DFT results

* chalcopyrite AgInTe2, gold substitutional on indium (AuIn), sublattice concentration 1/8: r²SCAN a-axis length 6.455 Å, c 12.89 Å, average nearest-neighbor distance at the 4-coordinate dopant site 2.716 Å, change in average atomic volume -1.531 %
* Y2Pd5Cu5 [Pmmm], Sr substituting for Y (18-fold site), 1 in 4: HSE density of electronic states g(E) within roughly 0.4 eV on either side of the Fermi level 0.246 states/eV per atom
* Ni2AuZn(100) surface [Pmmn], 6.4 Å slab: HSE WF 4.8 eV
* La2IrPt3Si4 [P-4m2], palladium substitutional on platinum (PdPt) (4-fold site), sublattice concentration 1/12: r²SCAN substitution energy 0.4 eV
* ZrWMoS6, nanosheet: r²SCAN EA 5.9 eV
* BaCaAg2Zn2 [P-3m1]: r²SCAN V/N 26 A^3/atom
* Zr2TiNbN4(110) surface [P4mm], 11.1 Å slab: MACE-MPA-0 (machine-learned potential) surface energy 1.2 J/m²
* TaV3Cu2 [Amm2]: GGA-PBEsol V/N 13 A^3/atom
* In3Al2N2P3(100) surface [Imm2], 7.5 Å slab: HSE EA 4.1 eV
* Rb2IrF6 [Fm-3m], neutral Rb vacancy, 36-atom cell: GGA-PBEsol total spin magnetic moment of the cell 5 Bohr magnetons, maximum atom-resolved spin moment 0.590 Bohr magnetons
* PtPdAgGa [P4mm]: MS-PBEl density of electronic states g(E) within roughly 0.4 eV on either side of the Fermi level 0.260 states/eV per atom
* ScNi4Ga [F-43m], gold substitutional on nickel (AuNi), sublattice concentration 1/16: r²SCAN density of electronic states g(E) within roughly 0.4 eV on either side of the Fermi level 0.740 states/eV per atom